{"formula": "alpha-cristobalite SiO2 (101) surface carrying 4.9 × 10¹⁴ single silanols/cm²", "case": "band of the symmetric C-H stretch of CH2 bonded to C and N (mixed with the symmetric C-H stretch of CH3 bonded to C; 2 modes per cell) at the reacting site after the step O-SiMe3* + SiH2(NEt2)2 → O-SiH2(NEt2)* + SiMe3(NEt2) (earlier: SiMe3(NMe2) binds at O-H and loses NMe2 as HNMe2), in-plane cell area of 1.6 nm²", "xc": "r2SCAN+rVV10", "remark": "not checked against measurements; the product may have lower forms", "IR intensity per cell with the field normal to the surface [km/mol]": 22}